Computed values

Mo in place of one Pt atom 1.0 Å below the Si-terminated PtSi(011) surface, axes b < a < c by rev-vdW-DF2 → height of Mo relative to the top atomic plane of the clean surface -0.71 Å, Mo displacement from the ideal lattice site 0.27 Å, nearest Mo–Si separation 2.42 Å, nearest Mo–Pt separation 2.93 Å, net Bader charge of Mo 0.22 e, maximum host-atom displacement Δr$_{max}$ 0.17 Å
In$_{2}$O$_{3}$ with an amorphous structure, In atom (with a share of the trapped electrons; neighbours O at 2.10, 2.11, 2.21 and 2.32 Å; nearest metal In at 2.96 Å; 1.51 Å from the defect) at an O vacancy (charge 0; the missing O was bonded to 3 In; nearest metals In at 1.5 Å, In at 2.0 Å, In at 2.3 Å, In at 3.4 Å and In at 3.6 Å) by HSE06 ΔSCF on r²SCAN geometries (remark: not checked against measurements; a learned potential made the glass; it may ionize in a larger cell) → In 3d XPS binding energy shift vs. the mean over In atoms in the defect-free film -0.59 eV
Hf(OiPr)4 adsorbed on hydroxylated anatase TiO2(001), with 4.7 terminal OH per nm², coverage 0.39 per nm², intact by r²SCAN+rVV10 (remark: distant slab atoms move, so it may depend on the cell's size; the real surface's reconstruction is left out) → Bader charge on the adsorbate (net, positive for electron loss) 0.32 e, change in vacuum level on adsorption -0.88 eV
ZrN in Fm-3m, free-standing 0.43 nm diameter [110] nanowire, 4 atoms per repeat, as Zr2N2 by r²SCAN (remark: magnetic here, unlike the bulk, perhaps spuriously) → electronic DOS per atom at the Fermi energy (smearing applied, Fermi energy in the bandgap) 0.000 states/(eV atom)
H-terminated Si(111) (one H per surface Si atom), etch step (*Si)3SiCl + H2O(g) → (*Si)2SiCl(OH) + *SiH (H2O breaking the Si-Si back bond), 1.15 nm² cell by HSE06-D3(BJ)//r²SCAN+rVV10 with a ωB97M-V cluster correction (remark: not checked against measurements) → E$_{ads}$ of the reactant (negative if bound) -0.15 eV, reaction energy from separated reactants to product 0.03 eV
amorphous MoO3 with 4.1 OH per nm² (a model of molybdenum's native oxide), reaction O-H* + Hf(NEtMe)4 → O-Hf(NEtMe)3* + HNEtMe (Hf(NEtMe)4 = tetrakis(ethylmethylamido)hafnium), 1.46 nm² cell, gas at 10 Pa by transition-state theory on rev-vdW-DF2//r²SCAN+rVV10 (remark: this method missed its lab check on sticking probabilities; an electron probably moves on adsorption; an upper limit; no saddle was found; one patch of a glass that a learned potential made) → log10 of the site-normalized net reaction rate in s⁻¹ at 150 °C, with competing channels neglected 4.1, log10 of the site-normalized net reaction rate in s⁻¹ at 250 °C, with competing channels neglected 4.1, log10 of the site-normalized net reaction rate in s⁻¹ at 350 °C, with competing channels neglected 4.0, log10 of the site-normalized net reaction rate in s⁻¹ at 450 °C, with competing channels neglected 4.0
beta-Si3N4 in P63/m, O on N's site next to Si on N's site, charge -2, on the N site with 3 Si at 1.73 to 1.74 Å, atom: N with 3 Si at 1.68 to 1.90 Å, 2.4 Å from the defect by PBEsol ΔSCF on r²SCAN geometries (remark: such values missed their lab check) → N 1s XPS chemical shift vs. the equivalent site in the defect-free crystal -1.69 eV, N 1s core-level binding energy shift relative to the average over N sites in the perfect crystal -1.59 eV
cubic MgO in Fm-3m, no. 225, in tension along [111], other stresses relaxed by GGA-PBEsol (remark: past the first instability in r2SCAN) → σ$_{true}$ (tension, ε = 17.5%) 50.1 GPa, σ$_{true}$ (tension, ε = 20%) 55.0 GPa, σ$_{true}$ (tension, ε = 22.5%) 59.2 GPa, σ$_{true}$ (tension, ε = 25%) 62.8 GPa, σ$_{true}$ (tension, ε = 27.5%) 65.8 GPa, σ$_{true}$ (tension, ε = 30%) 68.2 GPa
gas-phase reaction AsH2(NEt2) → AsH + HNEt2 by r²SCAN-D4//PBE0-D3(BJ) (remark: not checked against measurements) → ΔH$_{rxn}$ at 298 K 116.7 kJ/mol
gaseous MoCp2(OH)⁺, singlet, cation of: bis(cyclopentadienyl)(hydroxo)molybdenum by B2GP-PLYP-D3(BJ)//ωB97X-D3(BJ) → E(triplet) − E(singlet) 0.54 eV
one Ru atom on a free-standing octahedral (1T) PtSe$_{2}$ monolayer missing one Se atom from its upper face, where it lands from above by r²SCAN+rVV10 (remark: this method missed its lab check) → height relative to the layer mid-plane (negative below) 1.27 Å
O-O dimer formed by self-trapped holes (peroxide, defect charge +2) in a-InGaZnO$_{4}$ at a reduced mass density of 5.53 g/cm³, on atoms within a few Å of an O site at the top of the valence band, originally bonded to Zn at 1.92 Å, Zn at 1.93 Å, Zn at 2.03 Å, In at 2.13 Å by HSE06 (relaxed in HSE06) (remark: a learned potential made the glass; not checked against measurements, and a related check on crystals missed; one site in one model) → effective electron–electron correlation energy U -0.90 eV